DFT results

Ru(0001) (clean surface), tetrakis(dimethylamido)zirconium adsorbed, 1.01 nm² cell | rev-vdW-DF2//r²SCAN+rVV10 (remark: this method missed its lab check on desorption; crowded by its periodic images) | energy change on adsorption of the intact molecule (negative if bound): -3.35 eV
clean (100) surface of TiN, MoCl5 adsorbed on a full inhibitor layer of pivalic acid (bound by tBuCOOH → C5H9O2* + ½ H2; 3.9 per nm²), less one molecule per cell,, 1.78 nm² cell | r²SCAN+rVV10 (remark: not checked against measurements; the adsorbed precursor is ionized, so this holds only at about one per cell) | energy change on adsorption of the intact molecule (negative if bound): -1.76 eV
W(110) (clean surface), tricarbonyl(2,3-dimethylbutadiene)ruthenium adsorbed, 1.13 nm² cell | r²SCAN+rVV10 | energy change on adsorption of the intact molecule (negative if bound): -5.74 eV
amorphous HfO2 with 6.7 OH per nm², H2O adsorbed on a full inhibitor layer of (diethylamino)trimethylsilane (bound by SiMe3(NEt2) + H* → SiC3H9* + C4H11N; 2.5 per nm²), 1.19 nm² cell | rev-vdW-DF2//r²SCAN+rVV10 (remark: r2SCAN+rVV10 missed its lab check on layers' densities and losses; one patch of a glass that a learned potential made) | energy change on adsorption of the intact molecule (negative if bound): -0.78 eV